Relaxed structures from a DFT study of an ordered monolayer of the phosphonic acid C11H25O4P (R-PO(OH)2 → RPO3H* + H*, R = 11-hydroxyundecyl, H* on a surface anion) on bare wurtzite ZnO(10-10)

They can include metastable forms, forms that only their symmetry keeps from distorting, and reference structures, such as a clean host or a free molecule. Many lattices were held, and may come from another functional. Learned potentials proposed many of the starting structures, and made any amorphous part.

A slab (22 C, 50 H, 48 O, 2 P and 40 Zn atoms), relaxed in rev-vdW-DF2 with the first 40 atoms held:
162
Lattice="3.2257 10.3924 0 -6.4513 5.1962 0 0 0 48" pbc="T T F"
O -1.615 1.972 1
O -4.84 7.168 1
O -1.615 7.168 1
O 1.611 7.168 1
O -1.615 12.364 1
Zn -4.844 5.359 1.344
Zn -1.618 5.359 1.344
Zn 1.607 5.359 1.344
Zn -1.618 10.555 1.344
Zn 1.607 10.555 1.344
Zn -0.001 2.578 1.815
Zn -3.227 7.774 1.815
Zn -0.001 7.774 1.815
Zn -3.227 12.97 1.815
Zn -0.001 12.97 1.815
O -3.231 4.541 1.964
O -0.005 4.541 1.964
O -3.231 9.737 1.964
O -0.005 9.737 1.964
O -3.231 14.933 1.964
O 0.003 1.941 3.765
O -3.223 7.137 3.765
O 0.003 7.137 3.765
O -3.223 12.333 3.765
O 0.003 12.333 3.765
Zn -3.227 5.179 3.878
Zn -0.001 5.179 3.878
Zn -3.227 10.376 3.878
Zn -0.001 10.376 3.878
Zn -3.227 15.572 3.878
Zn -1.61 2.556 4.675
Zn -4.836 7.752 4.675
Zn -1.61 7.752 4.675
Zn 1.616 7.752 4.675
Zn -1.61 12.948 4.675
O -4.839 4.53 4.758
O -1.613 4.53 4.758
O -4.839 9.726 4.758
O -1.613 9.726 4.758
O 1.612 9.726 4.758
O -1.613 1.95 6.582
Zn -1.645 5.171 6.647
O -4.802 7.131 6.595
O -1.638 7.148 6.596
O 1.586 7.135 6.586
Zn -4.842 10.35 6.642
Zn 1.622 10.362 6.645
O -1.621 12.347 6.616
Zn -4.817 5.147 6.669
Zn -1.623 10.353 6.652
Zn 0.021 2.538 7.532
O -0.019 4.526 7.574
Zn -0.025 7.757 7.57
O -3.244 9.724 7.599
O 0.011 9.743 7.583
Zn -3.27 12.933 7.559
Zn 0.019 12.963 7.556
O -3.228 14.917 7.601
O -3.214 4.556 7.687
Zn -3.217 7.728 7.652
O 0.025 1.918 9.399
Zn -0.056 5.201 9.404
O -0.067 7.155 9.446
Zn -6.373 5.14 9.492
Zn -3.177 10.335 9.491
Zn -0.083 10.302 9.481
O -3.32 12.329 9.488
O 0.032 12.297 9.46
Zn -3.278 5.18 9.634
O -3.201 7.157 9.58
Zn -1.631 13.014 10.133
Zn -1.579 2.464 10.426
O -4.882 9.7 10.374
O 1.61 9.657 10.445
O -1.634 9.799 10.443
O -4.859 4.468 10.481
O -1.589 4.451 10.472
Zn 1.522 7.65 10.541
Zn -4.859 7.678 10.498
Zn -1.608 7.88 10.604
H 1.521 4.994 11.248
H 1.63 10.193 11.286
H -1.343 4.703 11.449
O -1.304 1.428 12.069
O 1.252 6.527 12.113
O -5.241 7.206 12.315
O -1.135 7.413 12.423
O -0.623 4.942 12.802
P -0.098 6.393 12.922
P -0.088 1.623 13.026
H -3.192 14.89 13.06
H -0.502 3.649 13.685
C -6.336 5.247 13.871
H -3.852 10.875 13.877
H -4.17 5.329 13.961
O -0.445 2.711 14.11
H -1.684 13.333 14.052
H 2.472 10.294 14.537
C -5.01 5.022 14.609
C 0.255 6.746 14.662
H 0.778 7.719 14.696
H -3.782 8.59 14.774
H -2.229 9.403 14.984
C -3.93 10.737 14.968
H -0.166 11.555 15.031
C -1.642 13.936 14.982
H -0.73 6.894 15.134
H -2.709 3.558 15.19
H 0.548 4.683 15.27
C -3.278 9.4 15.337
C 1.051 5.656 15.401
H -3.359 11.568 15.421
H -4.966 5.655 15.514
H -2.522 13.627 15.579
C -3.593 3.197 15.748
C -0.222 12.086 16.002
H -1.312 1.642 16.329
H 1.026 9.629 16.285
H 0.995 5.873 16.483
H -2.945 6.979 16.455
H -1.144 11.708 16.492
H -3.591 3.734 16.715
C -3.314 9.068 16.829
C 0.993 11.724 16.858
H -1.513 7.877 16.981
C -2.599 7.759 17.163
H -4.364 8.997 17.171
C 1.074 10.238 17.211
H -2.86 9.898 17.404
H -3.231 15.248 17.362
H 2.042 7.748 17.654
H -2.251 1.92 17.794
H 0.179 9.936 17.795
H -2.657 5.196 18.011
C 2.332 9.87 17.998
H -2.035 13.125 18.17
C 2.338 8.419 18.485
C -2.826 7.257 18.59
H -1.159 5.864 18.664
C -2.258 5.854 18.807
H -3.914 7.236 18.792
H 2.433 10.546 18.868
H -1.107 11.064 18.971
C -2.75 13.166 19.015
H -3.454 11.113 19.093
H -2.391 7.968 19.318
H 1.566 8.296 19.268
H -2.93 3.245 19.415
C -2.807 11.794 19.679
H -2.348 13.909 19.728
H -1.261 3.526 19.938
O -1.505 11.192 19.854
C -2.317 3.732 20.196
C -2.595 5.235 20.165
H -3.666 5.407 20.384
H -3.231 11.862 20.692
H -2.032 5.749 20.966
H -0.063 11.69 20.989
C -2.641 3.066 21.531
O 0.716 12.036 21.481
H -3.663 3.354 21.853
H -1.946 3.417 22.313

A slab (22 C, 50 H, 48 O, 2 P and 40 Zn atoms), relaxed in rev-vdW-DF2 with the first 40 atoms held:
162
Lattice="3.2257 10.3924 0 -6.4513 5.1962 0 0 0 48" pbc="T T F"
O -1.615 1.972 1
O -4.84 7.168 1
O -1.615 7.168 1
O 1.611 7.168 1
O -1.615 12.364 1
Zn -4.844 5.359 1.344
Zn -1.618 5.359 1.344
Zn 1.607 5.359 1.344
Zn -1.618 10.555 1.344
Zn 1.607 10.555 1.344
Zn -0.001 2.578 1.815
Zn -3.227 7.774 1.815
Zn -0.001 7.774 1.815
Zn -3.227 12.97 1.815
Zn -0.001 12.97 1.815
O -3.231 4.541 1.964
O -0.005 4.541 1.964
O -3.231 9.737 1.964
O -0.005 9.737 1.964
O -3.231 14.933 1.964
O 0.003 1.941 3.765
O -3.223 7.137 3.765
O 0.003 7.137 3.765
O -3.223 12.333 3.765
O 0.003 12.333 3.765
Zn -3.227 5.179 3.878
Zn -0.001 5.179 3.878
Zn -3.227 10.376 3.878
Zn -0.001 10.376 3.878
Zn -3.227 15.572 3.878
Zn -1.61 2.556 4.675
Zn -4.836 7.752 4.675
Zn -1.61 7.752 4.675
Zn 1.616 7.752 4.675
Zn -1.61 12.948 4.675
O -4.839 4.53 4.758
O -1.613 4.53 4.758
O -4.839 9.726 4.758
O -1.613 9.726 4.758
O 1.612 9.726 4.758
O -1.632 1.945 6.592
Zn -4.839 5.156 6.639
Zn -1.627 5.186 6.639
O -4.845 7.135 6.59
O 1.601 7.136 6.584
O -1.631 7.169 6.621
Zn 1.598 10.358 6.645
O -1.593 12.323 6.59
Zn -4.832 10.347 6.662
Zn -1.609 10.335 6.675
Zn -0.012 2.569 7.55
O -3.228 4.521 7.61
O -0.029 4.554 7.589
Zn -3.27 7.78 7.586
Zn 0.017 7.76 7.565
O -3.226 9.75 7.628
Zn -3.219 12.892 7.558
Zn -0.005 12.916 7.603
O -3.228 14.89 7.559
O 0.018 9.75 7.664
O -0.04 1.907 9.401
Zn -3.261 5.177 9.444
Zn 3.185 10.344 9.393
O -3.228 12.333 9.436
Zn 0.104 5.132 9.486
O -3.276 7.12 9.507
O 0.005 7.119 9.486
O -0.018 12.378 9.548
Zn -3.263 10.338 9.618
Zn -0.056 10.38 9.58
Zn -1.637 7.926 10.116
O -4.865 4.509 10.397
O -1.632 4.562 10.424
O -4.858 9.638 10.411
Zn -1.599 2.491 10.463
Zn 1.624 7.644 10.497
O 1.624 9.681 10.455
O -1.621 9.753 10.488
Zn -1.668 12.85 10.539
Zn -4.921 7.756 10.555
H -4.949 5.032 11.252
H -1.575 4.761 11.382
H 1.818 9.973 11.425
O -5.22 6.551 12.088
O -1.068 2.473 12.313
O 1.897 6.989 12.275
O -2.007 12.648 12.398
O 2.435 10.38 12.826
P -0.129 1.376 12.881
P -3.307 12.333 13.163
H -2.689 10.09 13.364
H 2.703 9.158 13.771
H -3.759 5.647 14.098
C -3.02 10.835 14.111
O -3.552 13.463 14.244
H 0.647 2.855 14.55
H -3.972 10.482 14.541
C 0.191 1.849 14.593
H -0.581 9.474 14.642
H -1.237 11.839 14.847
H -0.811 1.975 15.042
H -1.316 4.874 15.004
C -3.913 6.062 15.111
H -3.519 7.097 15.085
C -1.945 11.061 15.189
H -5.82 5.074 15.41
C -5.408 6.097 15.449
C -1.132 9.816 15.541
H -1.803 8.985 15.833
C -1.612 5.275 15.994
H -1.26 6.326 16.016
H 1.4 8.744 16.036
H -3.483 4.188 16.101
C -3.136 5.24 16.141
H -2.428 11.464 16.096
H 1.01 4.199 16.174
H 0.424 11.032 16.394
H -5.514 6.423 16.5
C -0.143 10.117 16.666
H -1.245 3.416 17.028
C 0.859 9.004 16.962
C -0.93 4.476 17.107
C 0.598 4.537 17.144
H -3.398 5.603 17.155
H -2.934 13.482 17.241
H 0.929 5.587 17.266
H 0.327 8.085 17.275
H -3.438 8.302 17.298
H -0.703 10.379 17.586
H 2.269 10.413 17.774
C 1.861 9.417 18.039
H -1.318 4.825 18.083
H 0.723 2.665 18.213
C -3.417 13.65 18.223
C -3.761 8.734 18.266
C -5.283 8.874 18.275
H -3.29 9.734 18.33
H -1.476 7.13 18.4
H -0.679 13.165 18.369
H -3.785 12.662 18.565
H -5.32 4.822 18.867
H 1.34 9.557 19.007
H 0.839 4.081 19.249
C -2.387 14.201 19.207
H -1.594 2.704 19.384
H -3.776 6.869 19.369
C -1.756 7.606 19.354
C -3.258 7.844 19.408
H -1.205 8.564 19.42
C -1.117 13.364 19.367
H -3.128 4.693 19.789
H -1.364 12.376 19.802
C -3.318 3.7 20.238
H -2.86 14.344 20.197
C -1.976 2.995 20.385
O -1.284 6.698 20.374
H -3.529 8.302 20.378
H -1.081 4.719 20.723
H -2.077 2.068 20.975
O -1.018 3.805 21.077
H -3.738 3.893 21.242
H -1.527 7.061 21.247
